Simulation summary

When rhombohedral CeInSe2 (R-3m, no. 166) is calculated with r2SCAN+rVV10, the Ce–Se nearest-neighbor distance is 2.98 Å and the In–Se nearest-neighbor distance is 3.29 Å.